Calculated properties

We ran r²SCAN on Na2RuTaO6 [P21/c] and found that its energy of the lowest non-ferromagnetic order relative to the ferromagnetic state is -174 meV per magnetic atom.

When AuTeI [P21/c] is calculated with vdW-DF-cx, the mass per unit volume is 7.74 g/cm3.

We ran GGA-PBE on CsYZnSe3 [Cmcm] and found that its magnetization M is 0.00 μ_B/atom.

We ran r2SCAN+rVV10 on Na3InCl6 [P-31c] and found that its magnetization M is 0.00 μ_B/atom.

We ran r2SCAN+U on Ba2TiReO6 [Fm-3m] and found that its magnetization is 0.00 T, its Fermi-level spin polarization magnitude is 0.0 % and its energy of the lowest non-ferromagnetic order relative to the ferromagnetic state is -168.7 meV per magnetic atom.

We ran r2SCAN+rVV10 with independent particles and HSE06's gap, at 589 nm on Rb2AgInCl6 double perovskite [Fm-3m] (gap: HSE06, wavelength: 589, thickness: 500) and found that its refractive index n at 589 nm (below the direct band gap) is 1.87 and its birefringence Δn at 589 nm for a photon energy below the direct gap is 0.000.

We ran r²SCAN on CrAs2O7 [P21] and found that its formation enthalpy is -1.48 eV atom⁻¹.

We ran r²SCAN on KCoS2 [I-4m2] and found that its computed band gap is 0.00 eV.

When La2GdNi6 [I41/amd] is calculated with r²SCAN, the maximum on-site magnetic moment is 7.08 Bohr magnetons, the magnetization is 0.58 T, the Fermi-level spin polarization magnitude is 4 % and the energy of the lowest non-ferromagnetic order relative to the ferromagnetic state is 2 meV per magnetic atom.

When KTaSiO5 [P-3m1] is calculated with r²SCAN, the magnetization M is 0.00 μ_B/atom.

When Hf2IrGe [P21/m] is calculated with r²SCAN, the volume is 18.8 Å^3/atom.

We ran r²SCAN on KFeIrF7 [Imma] and found that its magnetization M is 0.00 μ_B/atom.